Computed values

r2SCAN+rVV10 run on β-Ga2O3(100) slab in vacuum (6 cation layers, bulk space group C2/m), indexing cell 12.2 × 3.0 × 5.8 Å, 2×1 surface supercell, bare faces, 2 Zn-for-Ga and 1 O vacancy per 35 Å² cell, dopants in the surface cation layer (remark: not checked against measurements) finished: mean effective coordination number of Zn = 3.45, mean bond length of Zn = 1.938 Å, mean Bader charge of Zn = 1.28 e, shortest distance from Zn to Zn = 2.86 Å, shortest distance from Zn to O vacancy = 2.09 Å, mean change in the bond vectors far from the dopants = 0.00 Å